Calculated properties

Ag₃Sb (space group Pmmn) (crystal structure from r2SCAN, cell edges a, c, b in order of increasing length) was studied in r²SCAN + Boltzmann transport with a constant relaxation time (remark: this method missed its lab check on Hall coefficients for a constant mean free path; a component's sign depends on the scattering that is assumed), where its low-field ordinary Hall constant at 295 K for a field applied along the a direction (positive if hole-like) equals -21.7 ×10⁻¹⁰ m³/C, its low-field Hall coefficient R_0 for H ∥ b at T = 295 K equals -0.372 ×10⁻¹⁰ m³/C, its ordinary Hall resistivity per unit field ρ_H/B at 295 K for weak B along c (negative for electron-like conduction) equals -2.91 ×10⁻¹⁰ m³/C and its directionally averaged low-field Hall coefficient R_0 at T = 295 K equals -8.32 ×10⁻¹⁰ m³/C.
Mo₃S₃Br (space group R3̄) (structure optimized with r2SCAN) was studied in r²SCAN+SOC + Boltzmann transport with a constant relaxation time (remark: the same calculation in r2SCAN missed its lab check on Hall coefficients for a constant mean free path; a component's sign depends on the scattering that is assumed), where its low-field ordinary Hall constant at 295 K for a field applied along the a direction (positive if hole-like) equals 6.00 ×10⁻¹⁰ m³/C, its ordinary Hall resistivity per unit field ρ_H/B at 295 K for weak B along c (negative for electron-like conduction) equals 6.10 ×10⁻¹⁰ m³/C and its directionally averaged low-field Hall coefficient R_0 at T = 295 K equals 6.04 ×10⁻¹⁰ m³/C.
Within LAK + Boltzmann transport with a constant mean free path, Ga₃Pd₂La (space group P6/mmm) (structure optimized with r2SCAN) (remark: the same calculation in r2SCAN missed its lab check) is found to have a low-field ordinary Hall constant at 295 K for a field applied along the a direction (positive if hole-like) of 0.962 ×10⁻¹⁰ m³/C, an ordinary Hall resistivity per unit field ρ_H/B at 295 K for weak B along c (negative for electron-like conduction) of 1.61 ×10⁻¹⁰ m³/C and a directionally averaged low-field Hall coefficient R_0 at T = 295 K of 1.18 ×10⁻¹⁰ m³/C.
Within PBEsol + Boltzmann transport with a constant mean free path, InMgLi₂ (space group Fm3̄m) (structure optimized with r2SCAN) (remark: the same calculation in r2SCAN missed its lab check) is found to have an ordinary R_H at 295 K (low-field limit, negative if electron-like) of 0.972 ×10⁻¹⁰ m³/C.
Au₅K (space group P6/mmm) (structure optimized with r2SCAN) was studied in r²SCAN+SOC + Boltzmann transport with a constant relaxation time (remark: the same calculation in r2SCAN missed its lab check on Hall coefficients for a constant mean free path), where its low-field ordinary Hall constant at 295 K for a field applied along the a direction (positive if hole-like) equals 0.276 ×10⁻¹⁰ m³/C, its ordinary Hall resistivity per unit field ρ_H/B at 295 K for weak B along c (negative for electron-like conduction) equals -2.87 ×10⁻¹⁰ m³/C and its directionally averaged low-field Hall coefficient R_0 at T = 295 K equals -0.773 ×10⁻¹⁰ m³/C.
IrScGe (space group Pnma) (r²SCAN meta-GGA geometry, axes labelled c, a, b from longest to shortest) was studied in PBEsol + Boltzmann transport with a constant mean free path (remark: the same calculation in r2SCAN missed its lab check; the mean Hall coefficient's sign depends on the scattering that is assumed), where its low-field ordinary Hall constant at 295 K for a field applied along the a direction (positive if hole-like) equals 12.0 ×10⁻¹⁰ m³/C, its low-field Hall coefficient R_0 for H ∥ b at T = 295 K equals 2.48 ×10⁻¹⁰ m³/C, its ordinary Hall resistivity per unit field ρ_H/B at 295 K for weak B along c (negative for electron-like conduction) equals -19.9 ×10⁻¹⁰ m³/C and its directionally averaged low-field Hall coefficient R_0 at T = 295 K equals -1.82 ×10⁻¹⁰ m³/C.
Within r²SCAN+SOC + Boltzmann transport with a constant relaxation time, WYC₂ (space group Pnma) (r²SCAN meta-GGA geometry, axes labelled c, a, b from longest to shortest) (remark: the same calculation in r2SCAN missed its lab check on Hall coefficients for a constant mean free path; the mean Hall coefficient's sign depends on the scattering that is assumed; so anisotropic that a polycrystal's value can lie far from the mean) is found to have a low-field ordinary Hall constant at 295 K for a field applied along the a direction (positive if hole-like) of 1.25 ×10⁻¹⁰ m³/C, a low-field Hall coefficient R_0 for H ∥ b at T = 295 K of -9.31 ×10⁻¹⁰ m³/C, an ordinary Hall resistivity per unit field ρ_H/B at 295 K for weak B along c (negative for electron-like conduction) of 7.77 ×10⁻¹⁰ m³/C and a directionally averaged low-field Hall coefficient R_0 at T = 295 K of -0.095 ×10⁻¹⁰ m³/C.
Within HSE06 + Boltzmann transport with a constant mean free path, Sr3Ge2N2 (space group P21/m) (r2SCAN structure, axes b < a < c) (remark: the same calculation in r2SCAN missed its lab check; so anisotropic that a polycrystal's value can lie far from the mean; numerically unsure, as it hardly conducts in one direction) is found to have a directionally averaged low-field Hall coefficient R_0 at T = 295 K of 0.510 ×10⁻¹⁰ m³/C.
NiSrSi₃ (space group I4mm) (structure optimized with r2SCAN) was studied in PBEsol + Boltzmann transport with a constant relaxation time (remark: the same calculation in r2SCAN missed its lab check on Hall coefficients for a constant mean free path), where its low-field ordinary Hall constant at 295 K for a field applied along the a direction (positive if hole-like) equals 2.29 ×10⁻¹⁰ m³/C, its ordinary Hall resistivity per unit field ρ_H/B at 295 K for weak B along c (negative for electron-like conduction) equals 2.60 ×10⁻¹⁰ m³/C and its directionally averaged low-field Hall coefficient R_0 at T = 295 K equals 2.40 ×10⁻¹⁰ m³/C.
Li2La2Ge3 (space group Cmcm) (r2SCAN structure, axes a < c < b) was studied in LAK + Boltzmann transport with a constant relaxation time (remark: the same calculation in r2SCAN missed its lab check on Hall coefficients for a constant mean free path; a component's sign depends on the scattering that is assumed; so anisotropic that a polycrystal's value can lie far from the mean), where its low-field ordinary Hall constant at 295 K for a field applied along the a direction (positive if hole-like) equals -0.704 ×10⁻¹⁰ m³/C, its low-field Hall coefficient R_0 for H ∥ b at T = 295 K equals 29.6 ×10⁻¹⁰ m³/C, its ordinary Hall resistivity per unit field ρ_H/B at 295 K for weak B along c (negative for electron-like conduction) equals 63.9 ×10⁻¹⁰ m³/C and its directionally averaged low-field Hall coefficient R_0 at T = 295 K equals 30.9 ×10⁻¹⁰ m³/C.
Within PBEsol + Boltzmann transport with a constant mean free path, B2 GaRh (space group Pm3̄m) (structure optimized with r2SCAN) (remark: the same calculation in r2SCAN missed its lab check; the mean Hall coefficient's sign depends on the scattering that is assumed) is found to have an ordinary R_H at 295 K (low-field limit, negative if electron-like) of -2.14 ×10⁻¹⁰ m³/C.
SnAgLi₂ (space group Fm3̄m) (structure optimized with r2SCAN) was studied in LAK + Boltzmann transport with a constant relaxation time (remark: the same calculation in r2SCAN missed its lab check on Hall coefficients for a constant mean free path; the lattice has imaginary phonons at 295 K in one or more functionals), where its ordinary R_H at 295 K (low-field limit, negative if electron-like) equals 0.865 ×10⁻¹⁰ m³/C.
Within LAK + Boltzmann transport with a constant mean free path, BiPbPd₂ (space group Cmc2₁) (r²SCAN meta-GGA geometry, axes labelled c, a, b from longest to shortest) (remark: the same calculation in r2SCAN missed its lab check; a component's sign depends on the scattering that is assumed) is found to have a low-field ordinary Hall constant at 295 K for a field applied along the a direction (positive if hole-like) of -4.32 ×10⁻¹⁰ m³/C, a low-field Hall coefficient R_0 for H ∥ b at T = 295 K of 0.605 ×10⁻¹⁰ m³/C, an ordinary Hall resistivity per unit field ρ_H/B at 295 K for weak B along c (negative for electron-like conduction) of 1.01 ×10⁻¹⁰ m³/C and a directionally averaged low-field Hall coefficient R_0 at T = 295 K of -0.899 ×10⁻¹⁰ m³/C.
delta-YH2 (space group Fm-3m) (r2SCAN structure) was studied in r²SCAN+SOC + Boltzmann transport with a constant mean free path (remark: the same calculation in r2SCAN missed its lab check), where its ordinary R_H at 295 K (low-field limit, negative if electron-like) equals 0.129 ×10⁻¹⁰ m³/C.
Within HSE06 + Boltzmann transport with a constant relaxation time, alpha-titanium (structure optimized with r2SCAN) (remark: the same calculation in r2SCAN missed its lab check on Hall coefficients for a constant mean free path; the lattice has imaginary phonons at 295 K in one or more functionals) is found to have a low-field ordinary Hall constant at 295 K for a field applied along the a direction (positive if hole-like) of -2.12 ×10⁻¹⁰ m³/C, an ordinary Hall resistivity per unit field ρ_H/B at 295 K for weak B along c (negative for electron-like conduction) of 0.038 ×10⁻¹⁰ m³/C and a directionally averaged low-field Hall coefficient R_0 at T = 295 K of -1.40 ×10⁻¹⁰ m³/C.
Within HSE06 + Boltzmann transport with a constant relaxation time, γ-Nb₄N₃ (space group I4/mmm) (structure optimized with r2SCAN) (remark: the same calculation in r2SCAN missed its lab check on Hall coefficients for a constant mean free path; a component's sign depends on the scattering that is assumed) is found to have a low-field ordinary Hall constant at 295 K for a field applied along the a direction (positive if hole-like) of 0.279 ×10⁻¹⁰ m³/C, an ordinary Hall resistivity per unit field ρ_H/B at 295 K for weak B along c (negative for electron-like conduction) of -0.788 ×10⁻¹⁰ m³/C and a directionally averaged low-field Hall coefficient R_0 at T = 295 K of -0.077 ×10⁻¹⁰ m³/C.
L10 HgPd (structure optimized with r2SCAN) was studied in r²SCAN + Boltzmann transport with a constant mean free path (remark: this method missed its lab check; the bands' parts of the mean Hall coefficient nearly cancel, so unequal scattering could change even its sign), where its low-field ordinary Hall constant at 295 K for a field applied along the a direction (positive if hole-like) equals -0.548 ×10⁻¹⁰ m³/C, its ordinary Hall resistivity per unit field ρ_H/B at 295 K for weak B along c (negative for electron-like conduction) equals 0.562 ×10⁻¹⁰ m³/C and its directionally averaged low-field Hall coefficient R_0 at T = 295 K equals -0.178 ×10⁻¹⁰ m³/C.
ReY₃B₇ (space group Cmcm) (crystal structure from r2SCAN, cell edges a, c, b in order of increasing length) was studied in PBEsol + Boltzmann transport with a constant relaxation time (remark: the same calculation in r2SCAN missed its lab check on Hall coefficients for a constant mean free path; the mean Hall coefficient's sign depends on the scattering that is assumed), where its low-field ordinary Hall constant at 295 K for a field applied along the a direction (positive if hole-like) equals -34.1 ×10⁻¹⁰ m³/C, its low-field Hall coefficient R_0 for H ∥ b at T = 295 K equals -19.2 ×10⁻¹⁰ m³/C, its ordinary Hall resistivity per unit field ρ_H/B at 295 K for weak B along c (negative for electron-like conduction) equals -3.17 ×10⁻¹⁰ m³/C and its directionally averaged low-field Hall coefficient R_0 at T = 295 K equals -18.8 ×10⁻¹⁰ m³/C.
Within PBEsol + Boltzmann transport with a constant relaxation time, delafossite CoPdO2 (space group R-3m) (r2SCAN structure) (remark: the same calculation in r2SCAN missed its lab check on Hall coefficients for a constant mean free path; the mean Hall coefficient's sign depends on the scattering that is assumed; so anisotropic that a polycrystal's value can lie far from the mean; numerically unsure, as it hardly conducts in one direction) is found to have a low-field ordinary Hall constant at 295 K for a field applied along the a direction (positive if hole-like) of 14.0 ×10⁻¹⁰ m³/C, an ordinary Hall resistivity per unit field ρ_H/B at 295 K for weak B along c (negative for electron-like conduction) of -1.89 ×10⁻¹⁰ m³/C and a directionally averaged low-field Hall coefficient R_0 at T = 295 K of 8.69 ×10⁻¹⁰ m³/C.
AlNbNi₂ (space group Fm3̄m) (structure optimized with r2SCAN) was studied in LAK + Boltzmann transport with a constant relaxation time (remark: the same calculation in r2SCAN missed its lab check on Hall coefficients for a constant mean free path; the lattice has imaginary phonons at 295 K in one or more functionals), where its ordinary R_H at 295 K (low-field limit, negative if electron-like) equals 1.49 ×10⁻¹⁰ m³/C.
Within r²SCAN+SOC + Boltzmann transport with a constant relaxation time, RhHfSi (space group Pnma) (r²SCAN meta-GGA geometry, axes labelled c, a, b from longest to shortest) (remark: the same calculation in r2SCAN missed its lab check on Hall coefficients for a constant mean free path; a component's sign depends on the scattering that is assumed) is found to have a low-field ordinary Hall constant at 295 K for a field applied along the a direction (positive if hole-like) of -0.091 ×10⁻¹⁰ m³/C, a low-field Hall coefficient R_0 for H ∥ b at T = 295 K of 2.09 ×10⁻¹⁰ m³/C, an ordinary Hall resistivity per unit field ρ_H/B at 295 K for weak B along c (negative for electron-like conduction) of 0.900 ×10⁻¹⁰ m³/C and a directionally averaged low-field Hall coefficient R_0 at T = 295 K of 0.965 ×10⁻¹⁰ m³/C.
CuHf₂Si₄ (space group Cmcm) (r²SCAN geometry, c < a < b setting) was studied in r²SCAN+SOC + Boltzmann transport with a constant mean free path (remark: the same calculation in r2SCAN missed its lab check; a component's sign depends on the scattering that is assumed; so anisotropic that a polycrystal's value can lie far from the mean), where its low-field ordinary Hall constant at 295 K for a field applied along the a direction (positive if hole-like) equals 9.67 ×10⁻¹⁰ m³/C, its low-field Hall coefficient R_0 for H ∥ b at T = 295 K equals 0.014 ×10⁻¹⁰ m³/C, its ordinary Hall resistivity per unit field ρ_H/B at 295 K for weak B along c (negative for electron-like conduction) equals 7.66 ×10⁻¹⁰ m³/C and its directionally averaged low-field Hall coefficient R_0 at T = 295 K equals 5.78 ×10⁻¹⁰ m³/C.
Lu3Ir3Ga8 (space group Immm) (r2SCAN structure, axes a < b < c) was studied in r²SCAN + Boltzmann transport with a constant relaxation time (remark: this method missed its lab check on Hall coefficients for a constant mean free path; the mean Hall coefficient's sign depends on the scattering that is assumed; so anisotropic that a polycrystal's value can lie far from the mean), where its low-field ordinary Hall constant at 295 K for a field applied along the a direction (positive if hole-like) equals -7.43 ×10⁻¹⁰ m³/C, its low-field Hall coefficient R_0 for H ∥ b at T = 295 K equals -2.06 ×10⁻¹⁰ m³/C, its ordinary Hall resistivity per unit field ρ_H/B at 295 K for weak B along c (negative for electron-like conduction) equals -0.502 ×10⁻¹⁰ m³/C and its directionally averaged low-field Hall coefficient R_0 at T = 295 K equals -3.33 ×10⁻¹⁰ m³/C.
hexagonal niobium disilicide (structure optimized with r2SCAN) was studied in HSE06 + Boltzmann transport with a constant relaxation time (remark: the same calculation in r2SCAN missed its lab check on Hall coefficients for a constant mean free path; the mean Hall coefficient's sign depends on the scattering that is assumed), where its low-field ordinary Hall constant at 295 K for a field applied along the a direction (positive if hole-like) equals -1.94 ×10⁻¹⁰ m³/C, its ordinary Hall resistivity per unit field ρ_H/B at 295 K for weak B along c (negative for electron-like conduction) equals 2.67 ×10⁻¹⁰ m³/C and its directionally averaged low-field Hall coefficient R_0 at T = 295 K equals -0.404 ×10⁻¹⁰ m³/C.
Sn₅La₃ (space group Cmcm) (r²SCAN meta-GGA geometry, axes labelled c, a, b from longest to shortest) was studied in HSE06 + Boltzmann transport with a constant relaxation time (remark: the same calculation in r2SCAN missed its lab check on Hall coefficients for a constant mean free path), where its low-field ordinary Hall constant at 295 K for a field applied along the a direction (positive if hole-like) equals -8.09 ×10⁻¹⁰ m³/C, its low-field Hall coefficient R_0 for H ∥ b at T = 295 K equals -14.5 ×10⁻¹⁰ m³/C, its ordinary Hall resistivity per unit field ρ_H/B at 295 K for weak B along c (negative for electron-like conduction) equals -6.31 ×10⁻¹⁰ m³/C and its directionally averaged low-field Hall coefficient R_0 at T = 295 K equals -9.62 ×10⁻¹⁰ m³/C.
Tl₂Pt (space group I4/mcm) (structure optimized with r2SCAN) was studied in r²SCAN + Boltzmann transport with a constant mean free path (remark: this method missed its lab check; a component's sign depends on the scattering that is assumed), where its low-field ordinary Hall constant at 295 K for a field applied along the a direction (positive if hole-like) equals -3.01 ×10⁻¹⁰ m³/C, its ordinary Hall resistivity per unit field ρ_H/B at 295 K for weak B along c (negative for electron-like conduction) equals -6.32 ×10⁻¹⁰ m³/C and its directionally averaged low-field Hall coefficient R_0 at T = 295 K equals -4.11 ×10⁻¹⁰ m³/C.
Within r²SCAN+SOC + Boltzmann transport with a constant relaxation time, NiNbB (space group Cmcm) (r²SCAN geometry, c < a < b setting) (remark: the same calculation in r2SCAN missed its lab check on Hall coefficients for a constant mean free path; the mean Hall coefficient's sign depends on the scattering that is assumed; so anisotropic that a polycrystal's value can lie far from the mean) is found to have a low-field ordinary Hall constant at 295 K for a field applied along the a direction (positive if hole-like) of -0.259 ×10⁻¹⁰ m³/C, a low-field Hall coefficient R_0 for H ∥ b at T = 295 K of -1.06 ×10⁻¹⁰ m³/C, an ordinary Hall resistivity per unit field ρ_H/B at 295 K for weak B along c (negative for electron-like conduction) of -1.30 ×10⁻¹⁰ m³/C and a directionally averaged low-field Hall coefficient R_0 at T = 295 K of -0.873 ×10⁻¹⁰ m³/C.
Within LAK + Boltzmann transport with a constant relaxation time, Al₃Ni₅ (space group Cmmm) (r²SCAN geometry, c < a < b setting) (remark: the same calculation in r2SCAN missed its lab check on Hall coefficients for a constant mean free path) is found to have a low-field ordinary Hall constant at 295 K for a field applied along the a direction (positive if hole-like) of -0.415 ×10⁻¹⁰ m³/C, a low-field Hall coefficient R_0 for H ∥ b at T = 295 K of -2.62 ×10⁻¹⁰ m³/C, an ordinary Hall resistivity per unit field ρ_H/B at 295 K for weak B along c (negative for electron-like conduction) of -0.318 ×10⁻¹⁰ m³/C and a directionally averaged low-field Hall coefficient R_0 at T = 295 K of -1.12 ×10⁻¹⁰ m³/C.
Within r²SCAN + Boltzmann transport with a constant mean free path, IrSrGe₃ (space group I4mm) (structure optimized with r2SCAN) (remark: this method missed its lab check; the mean Hall coefficient's sign depends on the scattering that is assumed; the bands' parts of the mean Hall coefficient nearly cancel, so unequal scattering could change even its sign) is found to have a low-field ordinary Hall constant at 295 K for a field applied along the a direction (positive if hole-like) of -1.31 ×10⁻¹⁰ m³/C, an ordinary Hall resistivity per unit field ρ_H/B at 295 K for weak B along c (negative for electron-like conduction) of 2.06 ×10⁻¹⁰ m³/C and a directionally averaged low-field Hall coefficient R_0 at T = 295 K of -0.189 ×10⁻¹⁰ m³/C.
Within r²SCAN+SOC + Boltzmann transport with a constant mean free path, LaRhIn5 (space group P4/mmm) (r2SCAN structure) (remark: the same calculation in r2SCAN missed its lab check) is found to have a low-field ordinary Hall constant at 295 K for a field applied along the a direction (positive if hole-like) of 2.70 ×10⁻¹⁰ m³/C, an ordinary Hall resistivity per unit field ρ_H/B at 295 K for weak B along c (negative for electron-like conduction) of -4.68 ×10⁻¹⁰ m³/C and a directionally averaged low-field Hall coefficient R_0 at T = 295 K of 0.240 ×10⁻¹⁰ m³/C.
PdZr₂Sb₃ (space group P4̄m2) (structure optimized with r2SCAN) was studied in r²SCAN + Boltzmann transport with a constant relaxation time (remark: this method missed its lab check on Hall coefficients for a constant mean free path; a component's sign depends on the scattering that is assumed; so anisotropic that a polycrystal's value can lie far from the mean), where its low-field ordinary Hall constant at 295 K for a field applied along the a direction (positive if hole-like) equals 7.05 ×10⁻¹⁰ m³/C, its ordinary Hall resistivity per unit field ρ_H/B at 295 K for weak B along c (negative for electron-like conduction) equals -0.360 ×10⁻¹⁰ m³/C and its directionally averaged low-field Hall coefficient R_0 at T = 295 K equals 4.58 ×10⁻¹⁰ m³/C.
Pb₃La₅As (space group P6₃/mcm) (structure optimized with r2SCAN) was studied in HSE06 + Boltzmann transport with a constant relaxation time (remark: the same calculation in r2SCAN missed its lab check on Hall coefficients for a constant mean free path; its Fermi surface is small, so slight doping could change this greatly; this method found a gap on its coarse mesh, which may be false; the mean Hall coefficient's sign depends on the scattering that is assumed), where its low-field ordinary Hall constant at 295 K for a field applied along the a direction (positive if hole-like) equals 357 ×10⁻¹⁰ m³/C, its ordinary Hall resistivity per unit field ρ_H/B at 295 K for weak B along c (negative for electron-like conduction) equals -205 ×10⁻¹⁰ m³/C and its directionally averaged low-field Hall coefficient R_0 at T = 295 K equals 170 ×10⁻¹⁰ m³/C.